Within DFT (r2SCAN), S on C's site next to a vacancy of Si in 4H-SiC (space group P63mc) (in its lowest form at each charge) (remark: the spin is unsure; not checked against measurements) is found to have a relaxation volume (charge 0) of 7.8 Å³, a slope of the formation energy with tensile biaxial strain in the (001) plane (charge 0) of -225 meV/% and a slope of the formation energy with tensile strain under uniaxial stress along [100] (charge 0) of -90 meV/%.
the reaction Ni(CH2CHCH2)(Cp)* → Ni(CH2CCH2)(Cp)* + H* on Ni-terminated δ-Ni2Si(100) (axes b < a < c) precovered with 7.6 H per nm² (1.05 nm² cell) was studied in optB88-vdW//rev-vdW-DF2 (remark: the same calculation in rev-vdW-DF2 missed its lab check on clean surfaces' barriers; the surface itself rearranges; the layer rearranges into a higher form than its reference, and a lower one may exist; only an estimate, as no saddle converged), where its energy of the transition state relative to the gas-phase reactant equals -0.79 eV.